Calculated properties

Formula	Symmetry	Case	Functional	Remark	Result
trigonal CuIn2	#164	at 4 GPa	PBE+D3(BJ)	-	DOS within ~0.2 eV of EF 0.313 states/eV per atom; Fermi velocity averaged over the Fermi surface 11.22 10⁵ m/s
orthorhombic TiW4	#69	-	DFT-PBE	-	DOS within ~0.2 eV of EF 0.679 states/eV per atom
hexagonal MoPtSe4	#187	-	PBE+D3(BJ)	-	DOS within ~0.2 eV of EF 0.524 states/eV per atom
TiSi	Cmmm	+1% uniaxial strain along [010]	DFT-PBE	-	DOS within ~0.2 eV of EF 0.604 states/eV per atom; ΔE vs. the undeformed cell 0.508 meV/atom; stress along the uniaxial loading direction (positive for tension) 0.890 GPa
LaZnSbS	P4/nmm	-	DFT-r2SCAN	-	DOS within ~0.2 eV of EF 0.103 states/eV per atom
rhombohedral Sn4PbGe5	#160	-	rSCAN	-	DOS within ~0.2 eV of EF 0.094 states/eV per atom
orthorhombic CrNb2CN2	#44	-	DFT-PBEsol	-	DOS within ~0.2 eV of EF 0.460 states/eV per atom; spin polarization ratio near the Fermi energy 13.03 %; highest spin moment of any atom 1.904 Bohr magnetons
rock-salt zirconium(III) nitride	#225	+1.5% equibiaxial strain in (001)	AM05	-	DOS within ~0.2 eV of EF 0.332 states/eV per atom; Fermi velocity averaged over the Fermi surface 10.11 10⁵ m/s; ΔE vs. the undeformed cell 9.649 meV/atom; average of the two in-plane principal stresses (tension taken as positive) 8.834 GPa
rhombohedral bismuth iron oxide	#161	spin-restricted	DFT-PBEsol	-	DOS within ~0.2 eV of EF 1.064 states/eV per atom
cubic ordered In0.5Ga0.5	#221	-	revPBE	-	DOS within ~0.2 eV of EF 0.432 states/eV per atom; Fermi velocity averaged over the Fermi surface 13.60 10⁵ m/s
tetragonal Fe3Pt2Co3	#115	-	DFT-PBE	-	DOS within ~0.2 eV of EF 0.978 states/eV per atom; spin polarization ratio near the Fermi energy -60.66 %; highest spin moment of any atom 2.793 Bohr magnetons
orthorhombic ordered Hf0.25Ti0.75Si	#47	-	DFT-r2SCAN	-	DOS within ~0.2 eV of EF 0.518 states/eV per atom
rhombohedral lanthanum monochloride	#166	-	r2SCAN+D3(BJ)	-	DOS within ~0.2 eV of EF 1.616 states/eV per atom; Fermi velocity averaged over the Fermi surface 0.973 10⁵ m/s
orthorhombic TaMo6	#69	+3% uniaxial strain parallel to [010]	DFT-PBE	-	DOS within ~0.2 eV of EF 0.565 states/eV per atom; stress along the uniaxial loading direction (positive for tension) 7.656 GPa
L12 Pt3In	#221	-	DFT-PBE	-	DOS within ~0.2 eV of EF 0.794 states/eV per atom; Fermi velocity averaged over the Fermi surface 3.772 10⁵ m/s
orthorhombic ZrVSi2	#31	sheared by +1.8% between the [001] and [010] axes	DFT-PBEsol	-	DOS within ~0.2 eV of EF 0.667 states/eV per atom; ΔE vs. the undeformed cell 1.546 meV/atom; shear stress τ 1.841 GPa
cubic K2TlIn	#216	-	PBE+D3(BJ)	-	DOS within ~0.2 eV of EF 0.197 states/eV per atom; Fermi velocity averaged over the Fermi surface 6.035 10⁵ m/s; G_Hill 9.84 GPa; Young's modulus E in the Hill approximation 24.59 GPa; elastic constant C11 26.73 GPa; elastic constant C12 11.21 GPa
SbTe2I	Pmma	-	DFT-PBEsol	-	DOS within ~0.2 eV of EF 0.324 states/eV per atom
tetragonal ScTaPd6	#123	+4.5% uniaxial strain parallel to [001]	DFT-r2SCAN	doubtful	DOS within ~0.2 eV of EF 0.200 states/eV per atom
rhombohedral CuNi	#166	lattice parameters set to PdNi values	DFT-PBEsol	doubtful	DOS within ~0.2 eV of EF 1.049 states/eV per atom; spin polarization ratio near the Fermi energy -32.36 %
TaSTe	P-6m2	-	DFT-PBE	-	DOS within ~0.2 eV of EF 1.101 states/eV per atom
tetragonal Ga2PBr	#123	-	DFT-PBE	-	DOS within ~0.2 eV of EF 0.326 states/eV per atom; Fermi velocity averaged over the Fermi surface 7.689 10⁵ m/s
rhombohedral Pd3Cu3Sn2	#166	lattice parameters set to Ni3Cu3Sn2 values	optB88-vdW	-	DOS within ~0.2 eV of EF 0.312 states/eV per atom
trigonal AlBCSe	#156	-	DFT (LDA)	-	DOS within ~0.2 eV of EF 0.243 states/eV per atom; Fermi velocity averaged over the Fermi surface 9.805 10⁵ m/s